Computed values

| formula | case | functional | remark | log10 S at 250 °C (S being the uptake rate on bare Ge divided by that on SiO2) | log10 S at 400 °C (S being the uptake rate on bare Ge divided by that on SiO2) | log10 S at 550 °C (S being the uptake rate on bare Ge divided by that on SiO2) |
|---|---|---|---|---|---|---|
| bare buckled-dimer Ge(100)-p(2×2) vs a-SiO2 (4.1 OH/nm²) | initial uptake of SnCl4 with no inhibitor, gas-phase precursor at a pressure of 10 Pa | transition-state theory on HSE06-D3(BJ)//r²SCAN+rVV10 (no better than guessing on published processes) | r2SCAN+rVV10 missed its lab check on sticking probabilities; first steps on ideal surfaces, not a film's selectivity; one patch of a glass that a learned potential made; the slab has a lower form; this approach missed its lab check on selectivity; uptake on SiO2 may be too low; uptake on bare Ge may be too high | 4.6 | 4.5 | 4.4 |